{"formula": "CdZnSe2", "sg": "R3m", "case": "+3% biaxial strain in the (0001) plane", "xc": "RPBE", "strain energy [meV atom⁻¹]": 11.99, "average in-plane stress (σxx + σyy)/2 (tensile > 0) [GPa]": 2.234}
{"formula": "monoclinic ordered SnS0.5Se0.25Te0.25", "sg": "C2/m", "case": "+1% biaxial strain parallel to (100)", "xc": "PBE", "strain energy [meV atom⁻¹]": 1.218, "average in-plane stress (σxx + σyy)/2 (tensile > 0) [GPa]": 0.697}
{"formula": "pyrochlore indium digermanate", "case": "-2% biaxial strain parallel to (001)", "xc": "r2SCAN", "strain energy [meV atom⁻¹]": 13.36, "average in-plane stress (σxx + σyy)/2 (tensile > 0) [GPa]": -9.983}
{"formula": "monoclinic ordered Sn0.0625Ge0.1875Si0.75", "sg": "Cm", "case": "+2.4% (100) biaxial strain, out-of-plane dimension fixed", "xc": "PBEsol", "remark": "doubtful", "strain energy [meV atom⁻¹]": 14.69}
{"formula": "hexagonal TaNb6N7", "sg": "P-6m2", "case": "+2.4% biaxial strain parallel to (0001)", "xc": "PBE", "strain energy [meV atom⁻¹]": 26.88, "average in-plane stress (σxx + σyy)/2 (tensile > 0) [GPa]": 16.01}
{"formula": "Zn2SSe", "sg": "P3m1", "case": "+1% biaxial strain in the (0001) plane", "xc": "Stillinger-Weber (force field)", "strain energy [meV atom⁻¹]": 1.767, "average in-plane stress (σxx + σyy)/2 (tensile > 0) [GPa]": 1.312}
{"formula": "orthorhombic lanthanum orthotantalate", "case": "sheared by +1.2% between the [100] and [010] axes", "xc": "PET-MAD-S 1.6+D3(BJ) (machine-learned potential)", "strain energy [meV atom⁻¹]": 0.363, "shear stress σs [GPa]": 0.688}
{"formula": "rhombohedral Ti5C2N3", "sg": "R-3m", "case": "+2% (0001) biaxial strain, out-of-plane dimension fixed", "xc": "GFN1-xTB (tight binding)", "strain energy [meV atom⁻¹]": 14.01, "average in-plane stress (σxx + σyy)/2 (tensile > 0) [GPa]": 10.44}